Calculated properties

According to r2SCAN+rVV10, the ligand transfer O* + NbCl5 → O-NbCl4* + Cl*, which hands Cl to a top Y atom (originally bonded to 5 O) on bare bixbyite Y2O3(111) (1.94 nm² cell) has a qTS(Y) of the reacting atom (Bader) of 2.22 e, a qTS(O) of the reacting atom (Bader) of -1.13 e, a qTS(Nb) of the reacting atom (Bader) of 2.48 e and a qTS(Cl) of the reacting atom (Bader) of -0.77 e.